DFT results

With PBE+D3(BJ), we obtain for Bi2IBr [Cm] a lattice constant a of 14.14 Å, a b lattice parameter of 4.314 Å, a lattice parameter c of 19.47 Å, a theoretical density of 6.998 g/cm3, an average nearest-neighbor distance ⟨d_NN⟩ of 3.015 Å and an angle β between the conventional lattice vectors a and c of 93.57 degrees. Calculations on MoW2Si6 [C222] (under biaxial strain of -0.75% in the (001) plane) with MACE-MPA-0 (machine-learned potential) yield an average volume per atom of 13.3 Å^3/atom. With PET-OMat-S (machine-learned potential), we obtain for SnAlCu [I4mm] an E_form of 0.08 eV/atom. With AM05, we obtain for PdPtFeMn [Cmmm] a density of states within about 0.2 eV of the Fermi energy of 0.993 states/eV per atom, a spin polarization around the Fermi energy of -44.23 % and a max. atomic spin moment m_s of 3.494 μ_B. With PBEsol, we obtain for YBaCuFeO5 [P4mm] (-1.2% biaxial strain in the (001) plane) a lattice constant a of 3.809 Å, a lattice parameter c of 7.658 Å, a theoretical density of 6.360 g/cm3, an average nearest-neighbor distance ⟨d_NN⟩ of 2.045 Å, a shortest O–neighbor distance in the first coordination shell of 1.843 Å and a maximum distance from O to its first-shell neighbors of 1.949 Å. In experiments on unstrained YBaCuFeO5 (oxygen-deficient perovskite, tetragonal, P4mm), a = 3.893 Å (neutron powder diffraction). With r2SCAN, we obtain for HfZr3CN3 [R3m] a lattice constant a of 3.253 Å, a lattice parameter c of 31.94 Å, a theoretical density of 8.616 g/cm3, an average nearest-neighbor distance ⟨d_NN⟩ of 2.277 Å, a shortest C–neighbor distance in the first coordination shell of 2.291 Å and a maximum distance from C to its first-shell neighbors of 2.300 Å. Calculations on CrB [Cmcm] (+1.6% biaxial strain in the (001) plane, other dimensions held) with SevenNet-l3i5 (machine-learned potential) yield a strain energy per atom of 8.340 meV per atom and a mean in-plane normal stress in the tension-positive convention of 9.675 GPa. With SevenNet-0 (machine-learned potential), we obtain for TaSiC2 [P6_3mc] an elastic constant C44 of 54.84 GPa, a Poisson's ratio from the Hill-averaged bulk and shear moduli of 0.340, a longitudinal wave speed c_L in a polycrystal of 6.085 km/s, a polycrystalline shear wave velocity of 2.998 km/s and a θ_D^el of 434.9 K. Calculations on Cd3SeTe2 [I-4m2] with LDA yield an E_form of -0.41 eV/atom. Calculations on PdFeAs2Se2 [P2_1] (under 5 GPa pressure) with PBE0 yield a calculated E_g of 1.71 eV. Calculations on AlMnVC [P3m1] (ordered P3m1 structure with 17% unlike-atom pairs) with PBE yield a density of states within about 0.4 eV of the Fermi energy of 0.662 states/eV per atom, a spin polarization around the Fermi energy of 0.80 %, a max. atomic spin moment m_s of 2.112 μ_B and an energy relative to the P-6m2 ordering of -9.241 meV per atom. With LDA, we obtain for TaAl2 [P6/mmm] an average volume per atom of 15.6 Å^3/atom. With PBE, we obtain for VH2 [Fm-3m] (same cell size and shape as TiH2) an average nearest-neighbor distance ⟨d_NN⟩ of 1.915 Å and a mean distance d_avg of the 8 nearest atoms from the V site of 1.915 Å. With r2SCAN+D3(BJ), we obtain for InSc2N3 [P-3m1] (uniaxial strain ε = +2% along [0001]) a mean clamped-ion dielectric constant of 8.444, a static refractive index n(0) averaged over directions of 2.906 and a birefringence (n_e − n_o) of -0.009. Calculations on PtNiGe [Pm] with PBE yield a density of states within about 0.4 eV of the Fermi energy of 0.296 states/eV per atom. With PET-OMat-S (machine-learned potential), we obtain for In4Al2As3Sb3 [P3m1] an average volume per atom of 30.9 Å^3/atom.